1. SiO₂/4H-SiC(112̄0) structure after nitridation, Si atom (bonded to 4 C at 1.88 to 1.94 Å; 3.4 Å from the defect's centre; 3.7 Å into the 4H-SiC from the interface) at interstitial H (charge +1; 3.3 Å into the 4H-SiC from the interface) in a stack: PBEsol ΔSCF on HSE06 geometries (remark: atoms' shifts narrowly missed their lab check; one small model of the interface; the frozen core made Si's shifts 12% too large in test molecules) Si 2p CLS vs. the mean BE inside defect-free 4H-SiC 0.60 eV, Si 2p binding energy shift due to initial-state effects, relative to the line averaged over the 4H-SiC interior before the defect is introduced 0.60 eV, final-state (FS) part of the silicon 2p photoemission line shift from the interior average of the 4H-SiC in the absence of the defect 0.00 eV
2. SiO₂/Si(001) under 1.5% biaxial compressive strain, Si atom (bonded to 3 Si at 2.35 to 2.51 Å; 2.0 Å from the defect's centre; 6.2 Å into the Si from the interface) at a Si vacancy (charge 0; 7.7 Å into the Si from the interface) in a stack: r2SCAN ΔSCF on HSE06 geometries (remark: atoms' shifts narrowly missed their lab check; one small model of the interface; the frozen core made Si's shifts 12% too large in test molecules) Si 2p binding energy shift with respect to the same atom without the defect 0.09 eV
3. amorphous SiO₂ capped with amorphous HfO₂, Si atom (bonded to 4 O at 1.59 to 1.71 Å; 3.8 Å from the defect's centre; 0.9 Å into the amorphous SiO2 from the interface) at interstitial O (charge 0; 0.7 Å into the amorphous SiO2 from the interface) in a stack: r2SCAN ΔSCF on HSE06 geometries (remark: atoms' shifts narrowly missed their lab check; one small model of the interface; includes a wider rearrangement of the stack; atoms move off their sites; the frozen core made Si's shifts 12% too large in test molecules) Si 2p binding energy shift with respect to the same atom without the defect -0.09 eV
4. SiO2 on Si0.75Ge0.25(001) strained to Si, Si atom (bonded to 2 Si at 2.35 Å and 1 Ge at 2.55 Å; 2.0 Å from the defect's centre; 7.9 Å into the Si0.75Ge0.25 from the interface) at a Si vacancy (charge 0; 8.9 Å into the Si0.75Ge0.25 from the interface) in a stack: HSE06 ΔSCF (remark: atoms' shifts narrowly missed their lab check; one small model of the interface; the alloy is an ordered stand-in; the frozen core made Si's shifts 12% too large in test molecules; not converged with the cell's size) Si 2p binding energy shift with respect to the same atom without the defect 0.01 eV